Calculated properties

## HfPd2Si [P6_3/mmc]
GAM results
volume: 16.3 Å^3/atom

## Ca2MgAl6C6 [P-31m]
GGA-PBEsol results
volume: 12.4 Å^3/atom